Simulation summary

| Compound | Space group | Functional | Static Kurtz–Perry effective NLO coefficient d_KP [pm/V] | max. static d_eff (all polarizations parallel) [pm/V] |
|---|---|---|---|---|
| defect chalcopyrite HgGa2S4 | I-4 | r2SCAN, static, by perturbation theory | 21.14 | 28.89 |